tetragonal zirconia, Fe_i defect
functional: hybrid DFT (HSE06)
remark: a lower state may be missing; less sure for a partly filled d or f shell; an unsure finite-size correction; the host's gap may be too narrow; this method missed its lab check
trap level Et − Ev (6+/5+): 1.80 eV
trap depth Ec − Et (6+/5+): 3.94 eV

Al7BN8 (space group Cm), Sn on Al's site, an ordered alloy, on the 4b site with 4 N neighbours at a mean 1.90 Å
functional: G0W0@r2SCAN + r2SCAN relaxation energies
remark: a charge may not be stable; the host's gap may be too narrow; not converged with the cell's size; not checked against measurements
trap level Et − Ev (+/0): 4.26 eV
trap level Et − Ev (0/-): 4.23 eV

monoclinic hafnium oxide (space group P21/c, No. 14), Mn_Hf defect, total spin moment of 4 μB in the +1 charge state and 3 μB in the 0 charge state
functional: DD-r2SCAN
remark: the spin is unsure; the host itself traps this carrier about as well
trap level Et − Ev (+/0): 1.01 eV
trap depth Ec − Et (+/0): 5.57 eV

single H adatom on a freestanding 1T-HfSe2 monolayer
functional: hybrid DFT (HSE06)
remark: the same atoms are lower as another defect; such values missed their lab check
trap level Et − Ev (+/-): 1.09 eV
trap depth Ec − Et (+/-): 0.28 eV
(+1/-1) transition level referenced to vacuum: -5.05 eV

4H-SiC (space group P63mc), Cl on C's site next to interstitial O, in its lowest form at each charge
functional: DD-r2SCAN
remark: its two charges lie on unlike sites or axes; not checked against measurements
trap level Et − Ev (3+/+): 0.67 eV
dε(+3/+1)/dP, referenced to the VBM: -5 meV/GPa
∂(E_CBM − ε(+3/+1))/∂P: 8 meV/GPa

single Au adatom on a freestanding 1T-SnS2 monolayer
functional: r2SCAN+rVV10
remark: such values missed their lab check
trap level Et − Ev (2+/+): -0.85 eV
trap depth Ec − Et (2+/+): 2.80 eV
(+2/+1) transition level referenced to vacuum: -7.96 eV
trap level Et − Ev (+/0): 1.40 eV
trap depth Ec − Et (+/0): 0.55 eV
(+1/0) transition level referenced to vacuum: -5.71 eV

cubic boron arsenide, C_As–H_i center, most stable configuration of each charge state
functional: hybrid DFT (HSE06)
remark: not checked against measurements
trap level Et − Ev (0/-): 1.19 eV
dε(0/-1)/dP, referenced to the VBM: 9 meV/GPa
∂(E_CBM − ε(0/-1))/∂P: -15 meV/GPa

ordered Hf0.5Zr0.5O2 (space group P-1, No. 2), W_Zr defect, chemically ordered alloy
functional: DD-RSH-CAM
remark: spin-orbit coupling matters here, and is left out; less sure for a partly filled d or f shell; a charge may not be stable
trap level Et − Ev (0/-): 6.00 eV
trap depth Ec − Et (0/-): 0.52 eV

anatase TiO2 (space group I41/amd), Ce on Ti's site
functional: hybrid DFT (HSE06)
remark: less sure for a partly filled d or f shell; a charge may not be stable; the carriers may be the host's own; the host's gap is unsure; not checked against measurements
trap level Et − Ev (4+/3+): 0.27 eV
trap depth Ec − Et (4+/3+): 3.41 eV

B-Ta2O5 (space group C2/c), interstitial F
functional: DD-RSH-CAM
remark: a lower state may be missing; the guest may have taken a host atom's site; this method missed its lab check
trap level Et − Ev (3+/2+): 1.98 eV
trap depth Ec − Et (3+/2+): 3.67 eV
trap level Et − Ev (2+/+): 2.31 eV
trap depth Ec − Et (2+/+): 3.35 eV
trap level Et − Ev (+/-): 2.83 eV
trap depth Ec − Et (+/-): 2.83 eV

lead atom replacing selenium in a free-standing 2H-WSe2 monolayer
functional: dielectric-dependent range-separated hybrid r2SCAN
remark: such values missed their lab check
trap level Et − Ev (-/2-): 2.62 eV
trap depth Ec − Et (-/2-): -0.04 eV
(-1/-2) transition level referenced to vacuum: -3.15 eV

diamond-cubic germanium (space group Fd-3m, No. 227), Mo_Ge defect, total spin moment of 2 μB in the 0 charge state and 1 μB in the -1 charge state
functional: HISS
remark: the spin is unsure; this method missed its lab check
trap level Et − Ev (0/-): 0.97 eV
trap depth Ec − Et (0/-): 0.10 eV

hafnon (hafnium silicate), V_Si defect, total spin moment of 3 μB in the +1 charge state and 2 μB in the 0 charge state
functional: HISS
remark: the same atoms are lower as another defect; the spin is unsure; this method missed its lab check
trap level Et − Ev (+/0): 2.31 eV
trap depth Ec − Et (+/0): 5.89 eV

substitutional Nb on the B site (Nb_B) in freestanding monolayer h-BN
functional: rev-vdW-DF2
remark: the electrons may not be bound; such values missed their lab check
trap level Et − Ev (0/-): 3.95 eV
(0/-1) transition level referenced to vacuum: -2.02 eV

2H-aluminum nitride, Y_Al–V_Al center, net spin moment: 2 μB for charge +1, 3 μB for charge 0, metastable defect configuration for charge +1
functional: hybrid DFT (HSE06)
remark: the same atoms are lower as another defect; may be a broken-symmetry spin state; the spin is unsure
trap level Et − Ev (+/0): 0.84 eV
trap depth Ec − Et (+/0): 4.75 eV

α-quartz silica, N_O–Cu_i center, most stable configuration of each charge state
functional: DD-r2SCAN
remark: not checked against measurements
trap level Et − Ev (2+/+): 2.48 eV
dε(+2/+1)/dP, referenced to the VBM: 53 meV/GPa
∂(E_CBM − ε(+2/+1))/∂P: 76 meV/GPa